Computed values

LAK on r2SCAN geometries gives a Ga atom (bonded to 4 O; 2.34 Å from the defect) at interstitial H (charge +1; as a hydroxyl; nearest metals Ga at 2.3 Å, Ga at 2.4 Å, Ga at 2.6 Å, Zn at 2.6 Å and Ga at 3.1 Å) in amorphous Ga-Zn oxide (Ga:Zn = 5:1) (remark: such values missed their lab check; a learned potential made the glass) a C_Q(⁷¹Ga) of 18.7 MHz. PBEsol on rescaled r2SCAN geometries gives Ar at a vacancy trap on the Mo sublattice of MoN (#62) (Ar adjacent to 6 N and 8 Mo, E_f(vacancy) included, reference states: Ar gas for the solute, pure Mo for the removed atom) (remark: not checked against measurements; the defect's cell may have distorted, which slightly raises its energy) a heat of solution without zero-point correction of 8.49 eV and an E_sol incl. r2SCAN ZPE of 8.54 eV. HSE06-D3(BJ)//r2SCAN+rVV10 predicts that the reaction Zn(OCH3)2* → Zn(OCH3)2(g) at the added Zn atom (originally bonded to 5 F) on ZnF2(110) plus one ZnF2 unit (1.65 nm² surface cell) (remark: not checked against measurements) has an E_des of the etch product of 2.70 eV. r2SCAN meta-GGA gives Cu on the Ti sublattice at the Σ5 symmetric tilt grain boundary with (310) boundary plane and [001] tilt axis in rock-salt TiN (solute on the Ti site 2.1 Å away from the interface plane, boundary area of 0.57 nm² per solute atom) (remark: not checked against measurements) an energy change on moving the solute from a substitutional site in bulk TiN to the segregation site of -0.72 eV.